Calculated properties

crystal; symmetry; system; functional; remark; highest-frequency Γ mode without LO–TO splitting [1/cm]
SrZnO2; Pnma; at 8 GPa; rigid-ion Morse (force field); without LO-TO splitting; 795
GeHfO3; R3m; -; r2SCAN; without LO-TO splitting; 668
ZrPtNi4; F-43m; at 5 GPa; HSE06; without LO-TO splitting; 390
Ta5Ru; C2/m; -1.5% uniaxial strain along [010]; PET-OMat-S (machine-learned potential); without LO-TO splitting; 192
Al2Pd3Zn; P4/mmm; with the lattice vectors of Mg2Pd3Zn; N12; without LO-TO splitting; 249
Mg3SSe2; Immm; -; PBEsol; without LO-TO splitting; 261
Ba2N2Br; C2/c; -; PBEsol; without LO-TO splitting; 1311
SrAlSnH; P3m1; -; LDA; without LO-TO splitting; 1280